Task: estimate the DFT-LDA result for Ta2NbIr [#40].
Answer: average volume per atom 16.3 Å³ per atom